[r²SCAN] rhombohedral LaHfN₂ in R3̄m: bulk modulus = 195 GPa
[r²SCAN] tetragonal Ti₁₀ZnSb₅ in I422: bulk modulus = 125 GPa
[r²SCAN] tetragonal SrMg₂PtAu in I4mm: bulk modulus = 65 GPa
[r²SCAN] monoclinic CaBiCuS₃ in P2₁/m: bulk modulus = 58 GPa
[r²SCAN] MgMnSc4S8 in R3m: bulk modulus = 76 GPa
[r²SCAN] tetragonal TaRh₆Ir in P4/mmm: bulk modulus = 293 GPa
[r²SCAN+rVV10] Ba2RuIrSi2 in P-4m2: bulk modulus = 33 GPa
[r²SCAN] tetragonal YHfZn₂ in P4/mmm: bulk modulus = 91 GPa